compound & symmetry & case & functional & result \\
\hline
RbAgY2F8 & P2/m & (1,1) superlattice & SevenNet-l3i5+D3(BJ) (machine-learned potential) & bulk modulus 59 GPa \\
BaSrCuO2Te & P4/mmm & (2,2) superlattice & DFT (PBE) & density 5.741 g/cm³; mean distance to the nearest neighbour 2.515 Å; lattice constant a 4.091 Å; lattice constant c 15.49 Å; mean distance from Ba to its 4 nearest neighbours 2.760 Å; mean distance from Sr to its 4 nearest neighbours 2.579 Å \\